Al2Ga2P2AsSb (Pmm2) by SCAN → energy of mixing from Ga4P2AsSb and Al4P2AsSb in the Pmm2 structure 3.869 meV/atom